Compound & System & Theory & Remark & Reaction barrier from the adsorbed state [eV] & E$_{TS}$ relative to the separated reactants [eV] \\
\hline
Si$_{0.5}$Ge$_{0.5}$(100) with Si-OH and Ge-H on every dimer, zigzagging between the two sides of the row & reaction O-H* + HfCl4 → O-HfCl3* + HCl, 1.22 nm² cell & r2SCAN+rVV10 & this method missed its lab check on barriers; one random arrangement of the alloy & 0.74 & -0.47 \\